Simulation summary

AlOSc$_3$ [Pmmm] by WC => near-Fermi-level density of states (DOS, window half-width ≈ 0.4 eV) 0.610 states/eV per atom
MnAuZn6 [P4/mmm], Ag substituting for Zn (next to 4 Mn and 8 Zn), 16.7% Ag by DFT (PBEsol) => near-Fermi-level density of states (DOS, window half-width ≈ 0.4 eV) 0.367 states/eV per atom, spin polarization near the Fermi level -26.88 %, net spin magnetization integrated over the cell 3.259 Bohr magnetons, largest on-site spin moment 3.340 Bohr magnetons
Co$_4$Hf$_5$Sc$_4$Zr [P1] by DFT (PBEsol) => near-Fermi-level density of states (DOS, window half-width ≈ 0.4 eV) 1.117 states/eV per atom, energy of mixing ΔE$_{mix}$ (reference states: Sc$_2$Zr$_3$Co$_2$ and Sc$_2$Hf$_3$Co$_2$, both in space group C2/m) 0.876 meV atom⁻¹
Au$_6$CaGa$_2$ [P$\bar{3}$1m], neutral gallium self-interstitial, periodic cell with 27 atoms by mTASK => near-Fermi-level density of states (DOS, window half-width ≈ 0.4 eV) 0.287 states/eV per atom